Calculated properties

Compound & Case & Method & Remark & Result \\
\hline
bare Si(111), with adatoms and rest atoms (2×2) & surface Si atom (bonded to 3 Si; 1.1 Å below the adsorbate-free surface's top heavy atom) beside intact adsorbed acetic acid, coverage 0.65 per nm² & r2SCAN ΔSCF on r2SCAN+rVV10 geometries & the real surface's full reconstruction is left out; at best metastable, as a reacted form is lower; a bond of the surface opens & Si 2p3/2 BE (vs. E$_{vac}$ of the adsorbate-free surface, one-point calibration to experiment) 103.24 eV; Si 2p3/2 binding energy shift relative to the substrate peak -0.83 eV; initial-state part of BE(Si 2p3/2) − BE(substrate Si 2p3/2) -0.39 eV; final-state contribution to the Si 2p3/2 core-level shift relative to the substrate peak -0.44 eV \\
bare (10-10) β-Si$_{3}$N$_{4}$ & surface Si atom (bonded to 4 N; 0.6 Å below the adsorbate-free surface's top heavy atom; one of 3 alike) beside intact adsorbed SiMe3(NMe2), coverage 0.76 per nm² & HSE06 ΔSCF on r2SCAN+rVV10 geometries & its lab check passed, but had no case like this; a bond of the surface opens & Si 2p3/2 BE (vs. E$_{vac}$ of the adsorbate-free surface, one-point calibration to experiment) 108.32 eV; Si 2p3/2 binding energy shift relative to the substrate peak 0.88 eV \\
clean NiSi(010) surface (indexed in Pnma with b as the shortest axis) & surface Si atom (bonded to 4 Ni and Si, and to Cl and W of the adsorbate; 0.1 Å above the adsorbate-free surface's top heavy atom) beside intact adsorbed WCl5, coverage 0.89 per nm² & PBEsol ΔSCF on r2SCAN+rVV10 geometries & its lab check passed, but had no case like this; the thin slab distorts; the surface is metastable, as it has a lower form; at best metastable, as a reacted form is lower & Si 2p3/2 binding energy (referenced to the Fermi level, calibrated to one measured line) 100.15 eV; Si 2p3/2 binding energy shift relative to the substrate peak 0.38 eV \\
clean (001) face of TiSi$_{2}$ in the C54 structure & surface Si atom (bonded to Si and 4 Ti, and to Mo of the adsorbate; level with the adsorbate-free surface's top heavy atom; one of 2 alike) beside reacted MoCl5 (split into Cl3Mo (on Si and Ti) and 2 × Cl (on Ti)), coverage 0.64 per nm² & r2SCAN ΔSCF on r2SCAN+rVV10 geometries & its lab check passed, but had no case like this; the thin slab distorts; the surface is metastable, as it has a lower form; may be in another magnetic state; other products may be lower & Si 2p3/2 binding energy (referenced to the Fermi level, calibrated to one measured line) 98.77 eV; Si 2p3/2 binding energy shift relative to the substrate peak -0.20 eV; initial-state part of BE(Si 2p3/2) − BE(substrate Si 2p3/2) 0.00 eV; final-state contribution to the Si 2p3/2 core-level shift relative to the substrate peak -0.20 eV \\